The reaction [C9H16N2]* + Ru(tmm)(CO)3 → [C9H16N2]Ru(tmm)(CO)2* + CO (Ru(tmm)(CO)3 = tricarbonyl(trimethylenemethane)ruthenium) at a full inhibitor layer of 1,3-diisopropylimidazol-2-ylidene (bound by IiPr → IiPr*; 1.3 per nm²) on Cu (111), bare (cell footprint 1.48 nm², gas pressure set to 10 Pa) was studied in transition-state theory on optB88-vdW//r2SCAN+rVV10 (remark: not checked against measurements; from a constrained structure, not a true saddle; with estimated vibrations), where its decadic logarithm of the rate coefficient in s⁻¹ for reaction out of the adsorbed state at 250 °C equals -23.5.
Within transition-state theory on HSE06-D3(BJ)//r2SCAN+rVV10, the reaction N-H* + Ru(EtCp)2 → N-Ru(EtCp)* + EtCpH (Ru(EtCp)2 = bis(ethylcyclopentadienyl)ruthenium) on aminated m-HfO2(001) (3.8 μ-NH2 and 3.8 μ-OH per nm²) (cell footprint 1.06 nm², gas pressure set to 10 Pa) (remark: r2SCAN+rVV10 missed its lab check on sticking probabilities; crowded by its periodic images; the slab has a lower form; with estimated vibrations) is found to have a decadic logarithm of the rate coefficient in s⁻¹ for reaction out of the adsorbed state at 250 °C of -10.8.